Computed values

a wurtzite BP(10-10) slab was studied in the study of adsorption in HSE06 (starting from r²SCAN+rVV10's structures), where its H adsorption energy (HSE06) equals -0.41 eV.